Compound; Theory; Remark; Eb of the adatom relative to the free atom (negative = bound) [eV]
isolated Pt atom adsorbed on 1L-WS2 at +3% biaxial strain; rev-vdW-DF2; the same calculation in r2SCAN+rVV10 missed its lab check on metal adatoms; -3.005
a single Co adatom on bare β-Si3N4(0001); PBEsol; "the same calculation in r2SCAN+rVV10 missed its lab check on metal adatoms; the adatom is metastable, as it's lower once it enters or rearranges the surface; the surface is metastable, as it has a lower form"; -5.119
one adsorbed H atom on an Rh(110) substrate; PBEsol; not checked against measurements; -2.932
one adsorbed Rh atom on an Mg(0001) substrate; RPBE; the same calculation in r2SCAN+rVV10 missed its lab check on metal adatoms; -4.023